wurtzite AlN in P63mc, Si on Al's site next to Zn on Al's site, charge +1, spin 1/2, about C1 symmetry, nucleus: N with 3 Al at 1.84 to 1.89 Å and 1 Zn at 1.95 Å, 3.28 Å from the atom with the most spin by PBEsol on HSE06 geometries -> isotropic hyperfine parameter A_iso of ¹⁴N 1.46 MHz, ¹⁴N anisotropic hyperfine constant b (A∥ = a + 2b) 3.31 MHz, ¹⁴N nuclear quadrupole coupling constant 0.94 MHz, net spin within the atom's Voronoi cell 0.065 electrons